DFT results

[MACE-MPA-0 (machine-learned potential)] SrMgBeN2 (I4mm, #107): volume = 14.6 Å³/atom
[rVV10] Hf2S3Se (Pm): volume = 23.5 Å³/atom
[vdW-DF-C09] CaLaIr (P3m1, #156): volume = 30.3 Å³/atom
[r²SCAN] Nb4Rh4SbP3 (P-43m, #215): volume = 17.4 Å³/atom
[PBEsol] CN (Pnnm, #58), +0.8% biaxial strain in the (010) plane: volume = 6.2 Å³/atom
[PBEsol] In2At3 (I41/amd, #141): volume = 38.4 Å³/atom
[r²SCAN] Nb4Mn (I4/m, #87), +2% biaxial strain in the (001) plane: volume = 16.9 Å³/atom
[r2SCAN0] Cd3Zn3SeTe5 (P3m1), at 0.5 GPa: volume = 30.3 Å³/atom